We ran r2SCAN + SOC on GaPdHf in P-62c, No. 190 (relaxed using the r2SCAN functional) and found that its Sharvin conductance per unit area through the (0001) plane is 0.300 ×10¹⁵ S/m², its Sharvin conductance per unit area through the (10-10) plane is 0.0996 ×10¹⁵ S/m², its Sharvin conductance per unit area through the (11-20) plane is 0.102 ×10¹⁵ S/m² and its Sharvin conductance per unit area through the (10-11) plane is 0.214 ×10¹⁵ S/m². We ran HSE06 on lithium in Im-3m, No. 229 (relaxed using the r2SCAN functional) and found that its Sharvin conductance per unit area through the (001) plane is 0.775 ×10¹⁵ S/m², its Sharvin conductance per unit area through the (110) plane is 0.769 ×10¹⁵ S/m² and its Sharvin conductance per unit area through the (111) plane is 0.791 ×10¹⁵ S/m². We ran PBEsol on B2 ScCu in Pm-3m (r2SCAN structure) and found that its Sharvin conductance per unit area through the (001) plane is 0.701 ×10¹⁵ S/m², its Sharvin conductance per unit area through the (110) plane is 0.776 ×10¹⁵ S/m² and its Sharvin conductance per unit area through the (111) plane is 0.798 ×10¹⁵ S/m². When LiMgPdSb in F-43m (r2SCAN structure) is calculated with HSE06 (remark: the lattice has imaginary phonons at 295 K in one or more functionals), the Sharvin conductance per unit area through the (001) plane is 0.113 ×10¹⁵ S/m², the Sharvin conductance per unit area through the (110) plane is 0.114 ×10¹⁵ S/m² and the Sharvin conductance per unit area through the (111) plane is 0.114 ×10¹⁵ S/m². When PtZr in Cmcm, No. 63 (crystal structure from r2SCAN, cell edges a, c, b in order of increasing length) is calculated with LAK (remark: the lattice has imaginary phonons at 295 K in one or more functionals), the Sharvin conductance per unit area through the (001) plane is 0.344 ×10¹⁵ S/m², the Sharvin conductance per unit area through the (100) plane is 0.495 ×10¹⁵ S/m², the Sharvin conductance per unit area through the (010) plane is 0.359 ×10¹⁵ S/m², the Sharvin conductance per unit area through the (110) plane is 0.487 ×10¹⁵ S/m², the Sharvin conductance per unit area through the (101) plane is 0.472 ×10¹⁵ S/m² and the Sharvin conductance per unit area through the (011) plane is 0.341 ×10¹⁵ S/m². When GaTaNi2 in Fm-3m, No. 225 (relaxed using the r2SCAN functional) is calculated with r2SCAN (remark: the lattice has imaginary phonons at 295 K in one or more functionals), the Sharvin conductance per unit area through the (001) plane is 0.585 ×10¹⁵ S/m², the Sharvin conductance per unit area through the (110) plane is 0.608 ×10¹⁵ S/m² and the Sharvin conductance per unit area through the (111) plane is 0.634 ×10¹⁵ S/m². We ran PBEsol on Pb5Rh4 in Fmmm, No. 69 (r2SCAN-relaxed structure, a < b < c) and found that its Sharvin conductance per unit area through the (111) plane is 0.253 ×10¹⁵ S/m². When Hg7K2 in P-3m1, No. 164 (relaxed using the r2SCAN functional) is calculated with LAK, the Sharvin conductance per unit area through the (0001) plane is 0.265 ×10¹⁵ S/m², the Sharvin conductance per unit area through the (10-10) plane is 0.267 ×10¹⁵ S/m², the Sharvin conductance per unit area through the (11-20) plane is 0.273 ×10¹⁵ S/m² and the Sharvin conductance per unit area through the (10-11) plane is 0.283 ×10¹⁵ S/m². When RuTaSi in Ima2, No. 46 (structure optimized with r2SCAN, axes chosen so that b > a > c) is calculated with HSE06, the Sharvin conductance per unit area through the (111) plane is 0.287 ×10¹⁵ S/m². When NiHfSi in Pnma, No. 62 (r2SCAN-relaxed structure, b < a < c) is calculated with PBEsol, the Sharvin conductance per unit area through the (111) plane is 0.0776 ×10¹⁵ S/m². We ran HSE06 on Ir2LaB2C in I4/mmm, No. 139 (relaxed using the r2SCAN functional) and found that its Sharvin conductance per unit area through the (001) plane is 0.500 ×10¹⁵ S/m², its Sharvin conductance per unit area through the (100) plane is 0.609 ×10¹⁵ S/m², its Sharvin conductance per unit area through the (110) plane is 0.604 ×10¹⁵ S/m², its Sharvin conductance per unit area through the (101) plane is 0.593 ×10¹⁵ S/m² and its Sharvin conductance per unit area through the (111) plane is 0.597 ×10¹⁵ S/m². We ran PBEsol on AlB2-type yttrium diboride (relaxed using the r2SCAN functional) and found that its Sharvin conductance per unit area through the (0001) plane is 0.550 ×10¹⁵ S/m², its Sharvin conductance per unit area through the (10-10) plane is 0.695 ×10¹⁵ S/m², its Sharvin conductance per unit area through the (11-20) plane is 0.694 ×10¹⁵ S/m² and its Sharvin conductance per unit area through the (10-11) plane is 0.665 ×10¹⁵ S/m². We ran HSE06 on PbHgNa2 in Cmcm, No. 63 (r2SCAN-relaxed structure, c < b < a) and found that its Sharvin conductance per unit area through the (111) plane is 0.133 ×10¹⁵ S/m². We ran r2SCAN on alpha-Ti in P63/mmc (r2SCAN structure) (remark: the lattice has imaginary phonons at 295 K in one or more functionals) and found that its Sharvin conductance per unit area through the (0001) plane is 0.683 ×10¹⁵ S/m², its Sharvin conductance per unit area through the (10-10) plane is 0.593 ×10¹⁵ S/m², its Sharvin conductance per unit area through the (11-20) plane is 0.609 ×10¹⁵ S/m² and its Sharvin conductance per unit area through the (10-11) plane is 0.618 ×10¹⁵ S/m². We ran PBEsol on V-phase AlSc2Si2 (relaxed using the r2SCAN functional) and found that its Sharvin conductance per unit area through the (001) plane is 0.365 ×10¹⁵ S/m², its Sharvin conductance per unit area through the (100) plane is 0.338 ×10¹⁵ S/m², its Sharvin conductance per unit area through the (110) plane is 0.317 ×10¹⁵ S/m², its Sharvin conductance per unit area through the (101) plane is 0.348 ×10¹⁵ S/m² and its Sharvin conductance per unit area through the (111) plane is 0.344 ×10¹⁵ S/m². When BaGe3 in P63/mmc (r2SCAN structure) is calculated with r2SCAN + SOC, the Sharvin conductance per unit area through the (0001) plane is 0.673 ×10¹⁵ S/m², the Sharvin conductance per unit area through the (10-10) plane is 0.182 ×10¹⁵ S/m², the Sharvin conductance per unit area through the (11-20) plane is 0.188 ×10¹⁵ S/m² and the Sharvin conductance per unit area through the (10-11) plane is 0.553 ×10¹⁵ S/m². We ran r2SCAN on C49 titanium disilicide in Cmcm, No. 63 (crystal structure from r2SCAN, cell edges a, c, b in order of increasing length) and found that its Sharvin conductance per unit area through the (111) plane is 0.375 ×10¹⁵ S/m². We ran PBEsol on MoP2 in Cmc21 (r2SCAN structure, axes a < c < b) and found that its Sharvin conductance per unit area through the (001) plane is 0.193 ×10¹⁵ S/m², its Sharvin conductance per unit area through the (100) plane is 0.177 ×10¹⁵ S/m², its Sharvin conductance per unit area through the (010) plane is 0.0977 ×10¹⁵ S/m², its Sharvin conductance per unit area through the (110) plane is 0.173 ×10¹⁵ S/m², its Sharvin conductance per unit area through the (101) plane is 0.178 ×10¹⁵ S/m² and its Sharvin conductance per unit area through the (011) plane is 0.187 ×10¹⁵ S/m². When GaNiY in Pnma, No. 62 (r2SCAN-relaxed structure, b < a < c) is calculated with PBEsol, the Sharvin conductance per unit area through the (111) plane is 0.508 ×10¹⁵ S/m². We ran PBEsol on Ga2Rh5As in Pbam, No. 55 (structure optimized with r2SCAN, axes chosen so that b > a > c) and found that its Sharvin conductance per unit area through the (001) plane is 0.493 ×10¹⁵ S/m², its Sharvin conductance per unit area through the (100) plane is 0.412 ×10¹⁵ S/m², its Sharvin conductance per unit area through the (010) plane is 0.384 ×10¹⁵ S/m², its Sharvin conductance per unit area through the (110) plane is 0.406 ×10¹⁵ S/m², its Sharvin conductance per unit area through the (101) plane is 0.455 ×10¹⁵ S/m² and its Sharvin conductance per unit area through the (011) plane is 0.479 ×10¹⁵ S/m². We ran r2SCAN + SOC on C15b SnCu4Mg (relaxed using the r2SCAN functional) and found that its Sharvin conductance per unit area through the (001) plane is 0.312 ×10¹⁵ S/m², its Sharvin conductance per unit area through the (110) plane is 0.328 ×10¹⁵ S/m² and its Sharvin conductance per unit area through the (111) plane is 0.314 ×10¹⁵ S/m². When YRhGa in Pnma (r2SCAN structure, axes b < a < c) is calculated with HSE06, the Sharvin conductance per unit area through the (111) plane is 0.571 ×10¹⁵ S/m². We ran r2SCAN on Ca3Ag2Al7 in R-3m (r2SCAN structure) and found that its Sharvin conductance per unit area through the (0001) plane is 0.322 ×10¹⁵ S/m², its Sharvin conductance per unit area through the (10-10) plane is 0.510 ×10¹⁵ S/m², its Sharvin conductance per unit area through the (11-20) plane is 0.524 ×10¹⁵ S/m² and its Sharvin conductance per unit area through the (10-11) plane is 0.505 ×10¹⁵ S/m². When Ru7Lu4Ge6 in Im-3m, No. 229 (relaxed using the r2SCAN functional) is calculated with r2SCAN + SOC, the Sharvin conductance per unit area through the (001) plane is 0.255 ×10¹⁵ S/m², the Sharvin conductance per unit area through the (110) plane is 0.260 ×10¹⁵ S/m² and the Sharvin conductance per unit area through the (111) plane is 0.262 ×10¹⁵ S/m².